With r2SCAN, we obtain for Cu$_{2}$ZnO$_{4}$ (#88) ((001) biaxial strain, ε$_{∥}$ = +2.4%, ε$_{⊥}$ = 0) an E(ε) − E(0) of 11.04 meV atom⁻¹ and an average in-plane stress (σ$_{xx}$ + σ$_{yy}$)/2 (tensile > 0) of 7.521 GPa.
With PET-OMat-S (machine-learned potential), we obtain for LaCo$_{6}$As$_{2}$ (#123) a second-order elastic constant C$_{44}$ of 68.84 GPa, a ν$_{H}$ of 0.322, a polycrystalline longitudinal sound velocity of 4.725 km/s, a S-wave velocity of the polycrystalline material of 2.422 km/s and a θ$_{D}$ from the mean sound velocity of 330.1 K.
Calculations on Ag$_{2}$Sb$_{2}$MnSe$_{6}$ (#5) (C2 site ordering, fraction of unlike pairs = 44%) with PBEsol yield a magnetic moment of 0.28 μ_B/atom.
With TPSSh, we obtain for CuNCO (#11) (+1.5% equibiaxial strain in (001)) a theoretical min. direct gap of 4.093 eV.
Calculations on KZnCoH$_{6}$ (#149) (external pressure of 20 GPa) with r2SCAN yield a mean atomic volume of 7.6 A^3/atom.
With PBEsol, we obtain for ScCu2Zn (P4/mmm) (remark: without LO-TO splitting) a highest-frequency Γ mode without LO–TO splitting of 228 cm-1.
Calculations on CaSn$_{2}$Se$_{3}$ (#71) with SCAN yield an E$_{form}$ of -0.97 eV atom⁻¹.
Calculations on UAgP$_{2}$ (#139) with LDA (remark: doubtful) yield an E$_{form}$ of -0.51 eV atom⁻¹.
Calculations on TeAsCl (#156) with LDA yield a theoretical min. direct gap of 1.176 eV.
Calculations on MgCd$_{6}$ZnS$_{8}$ (#111) (external pressure of 4 GPa) with r2SCAN yield a theoretical band gap E$_{g}$ of 2.08 eV.
Calculations on Cr$_{4}$Fe (#87) with r2SCAN-L (remark: doubtful: it includes the strain energy of another functional's geometry) yield an E$_{form}$ of 0.15 eV atom⁻¹.
Calculations on V$_{2}$Ni (#140) with PBEsol yield a theoretical band gap E$_{g}$ of 0.00 eV.
With r2SCAN, we obtain for Rh2AgGe (Pm-3m) a theoretical band gap E$_{g}$ of 0.00 eV.
With rMS-RPBEl, we obtain for PtNi$_{4}$Al$_{5}$ (#83) (-1% equibiaxial strain in (001)) a theoretical band gap E$_{g}$ of 0.00 eV.
Calculations on ZnSnGePAs (#1) with PET-MAD-S 1.6 (machine-learned potential) yield a lowest zone-centre optic mode frequency (negative when imaginary) of 64.24 cm-1.
Calculations on FePb$_{4}$ (#124) with HSE06 (remark: doubtful) yield an E$_{form}$ of 0.15 eV atom⁻¹.